clean W(100), one impact of a neutral 8 eV He atom, incident along the normal, on a line that passes 1.86 Å from W at the top and 1.91 Å from W at the top, slab at 0 K, depths below the host's highest atom, negative above it
functional: r²SCAN molecular dynamics
remark: one trajectory, not a mean
kinetic energy of the slab (at 0.7 fs): 0.00 eV
kinetic energy of the slab (at 4 fs): 0.00 eV
kinetic energy of the slab (at 7.4 fs): 0.00 eV
kinetic energy of the slab (at 10.9 fs): 0.00 eV
kinetic energy of the slab (at 14.7 fs): 0.01 eV
kinetic energy of the slab (at 19.3 fs): 0.04 eV